Simulation summary

formula	space group	case	theory	remark	result
BiCsNaTl	R3m	Se atom occupying a Bi lattice site, substitution level 1/8	SCAN+rVV10	-	total magnetic moment per cell 1.001 Bohr magnetons; maximum atom-resolved spin moment 0.067 Bohr magnetons
chalcopyrite CdGeP2	-	Co atom occupying a Ge lattice site, substitution level 1/8	r2SCAN meta-GGA	-	total magnetic moment per cell 1 Bohr magnetons; maximum atom-resolved spin moment 1.008 Bohr magnetons
Br2Hg	P-3m1	neutral Cu in an interstitial position, simulation box of 27 atoms	vdW-DF	doubtful: the moment doesn't fit the electron count, so bands are partly filled on this k-mesh	total magnetic moment per cell 0.750 Bohr magnetons; maximum atom-resolved spin moment 0.244 Bohr magnetons
CaPS3	-	C atom occupying a P lattice site in a sheet, substitution level 1/6	DFT (PBEsol)	-	total magnetic moment per cell 1 Bohr magnetons
Mg2O4Si	Fd-3m	Pt atom occupying a Si lattice site, substitution level 1/8	r2SCAN meta-GGA	-	total magnetic moment per cell 2 Bohr magnetons; maximum atom-resolved spin moment 0.965 Bohr magnetons
Br6MnNa2Sn	R3	neutral Br antisite on the Sn site, simulation box of 40 atoms	r²SCAN+rVV10	doubtful	total magnetic moment per cell 17 Bohr magnetons; maximum atom-resolved spin moment 4.529 Bohr magnetons
HfO8SrV2	P-3m1	neutral vacancy on the O sublattice (1-fold site), simulation box of 36 atoms	DFT (PBEsol)	-	total magnetic moment per cell 2 Bohr magnetons; maximum atom-resolved spin moment 1.147 Bohr magnetons
Al2N3Sc	P3m1	neutral vacancy on the N sublattice (site 4 of 6), simulation box of 48 atoms	optPBE-vdW	doubtful	total magnetic moment per cell 0.125 Bohr magnetons; maximum atom-resolved spin moment 0.022 Bohr magnetons
rhombohedral LaAlO3	R-3c	C substituting for Al, 1 in 8	r²SCAN+D3(BJ)	-	total magnetic moment per cell 1 Bohr magnetons; maximum atom-resolved spin moment 0.250 Bohr magnetons
Ga6P5Sb	P3m1	neutral vacancy on the Ga sublattice (site 5 of 6), simulation box of 48 atoms	r2SCAN meta-GGA	doubtful: the moment doesn't fit the electron count, so bands are partly filled on this k-mesh	total magnetic moment per cell 0.556 Bohr magnetons; maximum atom-resolved spin moment 0.051 Bohr magnetons
C2CdCoO6	R-3	neutral vacancy on the O sublattice, simulation box of 40 atoms	r²SCAN+rVV10	-	total magnetic moment per cell 12 Bohr magnetons; maximum atom-resolved spin moment 2.658 Bohr magnetons
Cl4FePd	I-4	neutral vacancy on the Pd sublattice, simulation box of 24 atoms	DFT (PBEsol)	-	total magnetic moment per cell 18 Bohr magnetons; maximum atom-resolved spin moment 3.485 Bohr magnetons
CaP4	P2_1/c	neutral vacancy on the P sublattice (3-fold site), simulation box of 30 atoms	LAK	-	total magnetic moment per cell 1 Bohr magnetons; maximum atom-resolved spin moment 0.258 Bohr magnetons
hexagonal O3W	P6/mmm	Si atom occupying an O lattice site (site 1 of 2), dopant: Si, 11.1%	TM	-	total magnetic moment per cell 0.073 Bohr magnetons; maximum atom-resolved spin moment 0.052 Bohr magnetons
Mn3O6W	R3	Au atom occupying a Mn lattice site (site 2 of 3), substitution level 1/12	DFT (PBEsol)	-	total magnetic moment per cell 16 Bohr magnetons; maximum atom-resolved spin moment 4.054 Bohr magnetons
MgCd3S3Se	Cm	neutral Cd vacancy (next to 2 S and 2 Se), 48-atom cell	DFT (PBEsol)	doubtful: the moment doesn't fit the electron count, so bands are partly filled on this k-mesh	total magnetic moment per cell 0.756 Bohr magnetons; maximum atom-resolved spin moment 0.117 Bohr magnetons
GaInS3	P6_1	Hf atom occupying an In lattice site, substitution level 1/6	TASK	-	total magnetic moment per cell 1 Bohr magnetons; maximum atom-resolved spin moment 0.400 Bohr magnetons
Mg2Cd3S4Te	R3m	neutral Mg vacancy (next to 1 S and 3 Te), 40-atom cell	rMS-RPBEl	doubtful	total magnetic moment per cell 0.222 Bohr magnetons; maximum atom-resolved spin moment 0.045 Bohr magnetons
γ-Ni2O4Si	-	H atom occupying an O lattice site, dopant: H, 12.5%	DFT (PBEsol)	-	total magnetic moment per cell 7 Bohr magnetons; maximum atom-resolved spin moment 1.591 Bohr magnetons
Ag2GeMnS4	I-4	As atom occupying a S lattice site, substitution level 1/16	DFT-LDA	-	total magnetic moment per cell 1 Bohr magnetons; maximum atom-resolved spin moment 4.521 Bohr magnetons
ZrGeO4	I41/a	Li substituting for Ge, 1 in 10	PBEsol+SOC	-	total magnetic moment per cell 2.999 Bohr magnetons; maximum atom-resolved spin moment 0.398 Bohr magnetons; largest single-atom μ_orb (magnitude) 0.003 Bohr magnetons
Al5As5GaP	R3	neutral vacancy on the As sublattice (site 3 of 3), simulation box of 24 atoms	DFT-LDA	doubtful	total magnetic moment per cell 0.388 Bohr magnetons; maximum atom-resolved spin moment 0.045 Bohr magnetons
γ-CuMoO4	P-1	Ag atom occupying a Cu lattice site (site 2 of 3), substitution level 1/6	DFT (PBEsol)	-	total magnetic moment per cell 1.987 Bohr magnetons; maximum atom-resolved spin moment 0.536 Bohr magnetons
Mg2Mo3O8	P6_3mc	Mn atom occupying a Mg lattice site (4-fold site), substitution level 1/4	DFT (PBEsol)	-	total magnetic moment per cell 5 Bohr magnetons
MgCd2Hg2Te5	Cm	Sb substituting for Cd (site 2 of 2), 1 in 6	DFT (PBEsol)	doubtful	total magnetic moment per cell 0.111 Bohr magnetons; maximum atom-resolved spin moment 0.035 Bohr magnetons
6H-CSi	-	Mo atom occupying a Si lattice site (site 1 of 3), dopant: Mo, 4.17%	r²SCAN+rVV10	-	total magnetic moment per cell 2 Bohr magnetons; maximum atom-resolved spin moment 1.084 Bohr magnetons
GeO6Si2	C2/c	vanadium atom occupying a Ge lattice site, substitution level 1/4	DFT (PBEsol)	-	total magnetic moment per cell 1 Bohr magnetons; maximum atom-resolved spin moment 0.762 Bohr magnetons
GdNi2O4	I4_1/a	neutral Ni antisite on the Gd site, simulation box of 28 atoms	HISS	-	total magnetic moment per cell 28 Bohr magnetons; maximum atom-resolved spin moment 6.949 Bohr magnetons
B-O5Ta2	-	Ga atom occupying a Ta lattice site, dopant: Ga, 25%	mBJ	-	total magnetic moment per cell 2 Bohr magnetons; maximum atom-resolved spin moment 0.792 Bohr magnetons
MoS3SeW	P-6m2	vanadium atom occupying a W lattice site (site 2 of 2), substitution level 1/6	rVV10	doubtful	total magnetic moment per cell 0.200 Bohr magnetons; maximum atom-resolved spin moment 0.105 Bohr magnetons
Bi2O12S3	C2/c	P atom occupying an O lattice site (site 3 of 6), substitution level 1/24	optB86b-vdW	-	total magnetic moment per cell 1.001 Bohr magnetons; maximum atom-resolved spin moment 0.383 Bohr magnetons
AcMnOTe2	C2/m	neutral Ar in an interstitial position, simulation box of 30 atoms	sX-LDA	not the ground state	total magnetic moment per cell 27.54 Bohr magnetons; maximum atom-resolved spin moment 4.653 Bohr magnetons